Calculated properties

amorphous ternary oxide containing indium and gallium in a mole ratio of 1 to 5, O atom (bonded to 1 In and 2 Ga at 1.84 to 2.07 Å), quenched structure 7, no defects
functional: HSE06 on r2SCAN geometries
remark: such values missed their lab check; a learned potential made the glass
¹⁷O quadrupole coupling C_Q (eQV_zz/h): 4.93 MHz

amorphous Ga-Zn oxide (Ga:Zn = 1:1), O atom (bonded to 3 Ga and 1 Zn; to 2 Ga and 2 Zn without the defect; 3.92 Å from the defect) at an O vacancy holding two H (charge +2; as one H on metal and a hydroxyl; the missing O was bonded to 2 Ga and 1 Zn; nearest metals Ga at 1.5 Å, Zn at 2.4 Å, Ga at 2.5 Å, Zn at 3.1 Å and Zn at 3.3 Å)
functional: r2SCAN
remark: such values missed their lab check; a learned potential made the glass
¹⁷O quadrupole coupling C_Q (eQV_zz/h): 2.71 MHz
η_Q: 0.42

amorphous ternary oxide containing indium and zinc in a mole ratio of 2 to 1, O atom (bonded to 3 In and 1 Zn; to 2 In and 2 Zn without the defect; 2.19 Å from the defect) at an O vacancy (charge +2; the missing O was bonded to 2 In and 2 Zn; nearest metals Zn at 2.0 Å, In at 2.2 Å, Zn at 2.3 Å, In at 2.4 Å and In at 3.6 Å)
functional: r2SCAN
remark: such values missed their lab check; a learned potential made the glass; includes a lasting rearrangement of the glass
¹⁷O quadrupole coupling C_Q (eQV_zz/h): -3.17 MHz
η_Q: 0.88

amorphous ternary oxide containing indium and zinc in a mole ratio of 5 to 1, O atom (bonded to 3 In and 1 Zn; to 4 In without the defect; 3.13 Å from the defect) at an O vacancy holding two H (charge 0; as two H on metals; the missing O was bonded to 3 In; nearest metals In at 1.8 Å, In at 2.2 Å, In at 2.3 Å, In at 3.1 Å and In at 3.3 Å)
functional: r2SCAN
remark: such values missed their lab check; a learned potential made the glass; includes a lasting rearrangement of the glass
¹⁷O quadrupole coupling C_Q (eQV_zz/h): 1.72 MHz
η_Q: 0.52

amorphous In-Ga-Zn-O (In:Ga:Zn = 2:1:1), O atom (bonded to 1 In, 2 Ga and 1 Zn; 3.57 Å from the defect) at interstitial H (charge +1; as a hydroxyl; nearest metals Ga at 2.4 Å, Ga at 2.6 Å, Ga at 2.8 Å, In at 3.1 Å and Zn at 3.1 Å)
functional: r2SCAN
remark: such values missed their lab check; a learned potential made the glass
¹⁷O quadrupole coupling C_Q (eQV_zz/h): 4.33 MHz
η_Q: 0.66

amorphous In-Ga-Zn-O (In:Ga:Zn = 1:1:2), O atom (bonded to 1 Ga and 3 Zn at 1.87 to 2.06 Å), quenched structure 7, no defects
functional: r2SCAN
remark: such values missed their lab check; a learned potential made the glass
¹⁷O quadrupole coupling C_Q (eQV_zz/h): -2.89 MHz
η_Q: 0.55

amorphous ternary oxide containing gallium and zinc in a mole ratio of 5 to 1, O atom (bonded to 2 Ga and 1 Zn; 3.08 Å from the defect) at an O vacancy with one H 2.1 Å away (charge -1; as H on metal; the missing O was bonded to 3 Ga; the metals nearest to the vacant site are Ga at 1.5 Å, Ga at 1.7 Å, Ga at 2.5 Å, Ga at 3.5 Å and Zn at 3.5 Å)
functional: LAK on r2SCAN geometries
remark: such values missed their lab check; a learned potential made the glass; metals trap two of the electrons
¹⁷O quadrupole coupling C_Q (eQV_zz/h): 4.69 MHz

amorphous In-Zn oxide (In:Zn = 1:2), O atom (bonded to 4 Zn; 3.85 Å from the defect) at interstitial H (charge -1; as H on metal; nearest metals Zn at 1.8 Å, In at 2.0 Å, Zn at 2.8 Å, Zn at 3.0 Å and In at 3.0 Å)
functional: LAK on r2SCAN geometries
remark: such values missed their lab check; a learned potential made the glass; usually not the lowest form at this charge; the sign means little, as η is near 1
¹⁷O quadrupole coupling C_Q (eQV_zz/h): 1.88 MHz

amorphous ternary oxide containing indium and zinc in a mole ratio of 1 to 5, O atom (bonded to 2 In and 2 Zn; 2.97 Å from the defect) at an O vacancy with one H 2.6 Å away (charge +1; as H on metal; the missing O was bonded to 1 In and 3 Zn; the metals nearest to the vacant site are Zn at 2.4 Å, Zn at 2.6 Å, Zn at 2.7 Å, In at 2.9 Å and Zn at 3.1 Å)
functional: LAK on r2SCAN geometries
remark: such values missed their lab check; a learned potential made the glass; includes a lasting rearrangement of the glass
¹⁷O quadrupole coupling C_Q (eQV_zz/h): -1.45 MHz

amorphous ternary oxide containing gallium and zinc in a mole ratio of 1 to 2, O atom (of a hydroxyl; neighbours Zn at 1.97 Å (which has 4 O), Zn at 2.07 Å (4 O), Zn at 2.08 Å (4 O); H at 0.973 Å; 0.97 Å from the defect) at interstitial H (charge +1; as a hydroxyl; nearest metals Zn at 2.5 Å, Zn at 2.5 Å, Zn at 2.5 Å, Zn at 2.8 Å and Zn at 2.8 Å)
functional: LAK on r2SCAN geometries
remark: such values missed their lab check; a learned potential made the glass
¹⁷O quadrupole coupling C_Q (eQV_zz/h): -6.00 MHz
η_Q: 0.24

amorphous In-Ga-Zn-O (In:Ga:Zn = 5:1:6), O atom (bonded to 4 Zn; 2.90 Å from the defect) at an O vacancy with one H 3.7 Å away (charge -1; as H on metal; the missing O was bonded to 2 In and 2 Zn; the metals nearest to the vacant site are Zn at 1.8 Å, In at 2.0 Å, Zn at 2.3 Å, In at 2.7 Å and In at 3.4 Å)
functional: LAK on r2SCAN geometries
remark: such values missed their lab check; a learned potential made the glass; it may ionize in a larger cell; metals trap two of the electrons, and in HSE06 such forms are almost never as stable as charge +1; the sign means little, as η is near 1
¹⁷O quadrupole coupling C_Q (eQV_zz/h): 2.30 MHz

amorphous In-Ga-Zn-O (In:Ga:Zn = 1:3:2), O atom (bonded to 1 In and 2 Ga at 1.85 to 2.32 Å), quenched structure 6, no defects
functional: r2SCAN
remark: such values missed their lab check; a learned potential made the glass
¹⁷O quadrupole coupling C_Q (eQV_zz/h): 5.76 MHz
η_Q: 0.38